DFT results

| Formula | Symmetry | System | Functional | Remark | Result | expt. |
|---|---|---|---|---|---|---|
| NiRhCo2 | R-3m | - | PBEsol | - | average volume per atom 11.4 A^3/atom | - |
| CdSn3Mg2O6 | P4mm | - | PBE+D3(BJ) | - | formation energy per atom -1.53 eV per atom | - |
| Li6TiMn2F18 | P-3m1 | - | PBE+U | - | unit-cell parameter a 8.699 Å; unit-cell parameter c 4.475 Å | - |
| paraelectric SbSI | - | +2.4% uniaxial strain along [010], other dimensions held | rev-vdW-DF2 | doubtful | directional harmonic mean hole mass ⟨1/m_h*⟩⁻¹ 0.577 mₑ | - |
| Ge2SeTe | P4/mmm | at 1 GPa | AM05 | - | lowest optical phonon frequency at Γ (imaginary shown as negative) -100.4 cm⁻¹ | - |
| NaTaS3 | R3m | at 2 GPa | optB88-vdW | - | computed smallest valence-to-conduction band gap at the same k-point 1.490 eV | - |
| Ru4GeSi3 | R3 | - | PET-OMat-S (machine-learned potential) | - | modulus of rigidity (Hill average) 83.10 GPa; aggregate Young's modulus Y (VRH) 217.2 GPa; elastic stiffness constant C11 321.9 GPa; elastic stiffness constant C12 133.5 GPa; elastic stiffness constant C13 110.4 GPa; elastic stiffness constant C33 334.9 GPa | - |
| Pr3AlC | Pm-3m | - | PBE+U | - | electronic density of states near the Fermi level (within about 0.2 eV) 0.631 states/eV per atom; spin polarisation of the electronic states near the Fermi level 0.88 %; highest spin moment of any atom 1.942 μ_B | - |
| BiSbSe3 | - | 2D sheet | r2SCAN | - | directional harmonic mean hole mass ⟨1/m_h*⟩⁻¹ 1.068 mₑ | - |
| SiGe | P3m1 | at 4 GPa | RPBE | - | average volume per atom 21.4 A^3/atom | - |
| 2H-CuAlO2 | - | -4.5% uniaxial strain along [0001] | optB88-vdW | - | strain-induced change in total energy 35.63 meV per atom; uniaxial stress (tension positive) -24.81 GPa | - |
| zinc-blende SiC | - | -1% uniaxial strain along [001] | LDA | - | computed smallest valence-to-conduction band gap at the same k-point 4.484 eV | unstrained SiC (cubic, F-43m): smallest direct gap = 6.0 eV (300 K) |
| RuCoNi2Si8 | Cm | +2% uniaxial strain along [100] | PBE | - | electronic density of states near the Fermi level (within about 0.4 eV) 0.279 states/eV per atom | - |
| CaPbHf2O6 | Amm2 | - | mBJ | doubtful | effective mass of electrons 1.37 mₑ | - |
| SnGe2SiO8 | C2 | +3% biaxial strain in the (100) plane | SevenNet-0 (machine-learned potential) | - | average volume per atom 17.2 A^3/atom | - |
| Li2BaSi4 | Ima2 | - | PBE | - | directional harmonic mean hole mass ⟨1/m_h*⟩⁻¹ 0.344 mₑ | - |